Computed values

DFT-HSE06 gives an N atom (bonded to 1 H at 1.01 Å and 3 Ga at 1.95 to 1.97 Å; bonded to the added H; 1.2 Å into the GaN from the interface at the Ga face (0001) of GaN) at interstitial H (charge +1; 2.2 Å into the GaN from the interface at the Ga face (0001) of GaN) in a stack of Al₂O₃/GaN(0001) stack (remark: one small model of the interface; the glass has partly ordered) a ground-state intrinsic atomic orbital (IAO) charge on the nitrogen atom of -0.79 e.